Computed values

formula  system  method  remark  result
amorphous gallium zinc oxide with an atomic Ga:Zn ratio of 1:2  Zn atom (neighbours O at 1.88, 1.95, 2.03 and 2.07 Å; H at 1.92 Å; nearest metal Zn at 2.81 Å; 1.92 Å from the defect) at interstitial H (charge 0; as H on metal; nearest metals Zn at 1.7 Å, Zn at 1.9 Å, Zn at 2.9 Å, Zn at 3.0 Å and Ga at 3.1 Å)  HSE06 on r2SCAN geometries  a learned potential made the glass; the isotropic part lacks core polarization; this form is never the stable one in HSE06  Fermi contact term a_iso for ⁶⁷Zn -35.4 MHz; ⁶⁷Zn hyperfine principal value (smallest in magnitude) -23.5 MHz; intermediate-magnitude principal value of the ⁶⁷Zn hyperfine tensor -37.7 MHz; principal ⁶⁷Zn hyperfine coupling constant of largest magnitude -44.9 MHz
O vacancy with 2 added H atoms near the amorphous HfO2/amorphous InGa3Zn2O8 interface  0.2 Å into the a-HfO2 from interface 1  HSE  one site in one model  net spin magnetic moment in charge state 0 0.00 μB